Calculated properties

compound & space group & system & measured & functional & result \\
\hline
rutile GeO2 & P4_2/mnm, #136 & (1 0 0) surface, 20.1 Å slab & - & rigid-ion Morse (force field) & surface energy 2.10 J/m² \\
o-HfO2 & Pca2_1, #29 & (1 0 0) surface, 5.2 Å slab & bulk HfO2 (monoclinic, P21/c): band gap 5.8 eV & AM05 & theoretical Eg 4.09 eV \\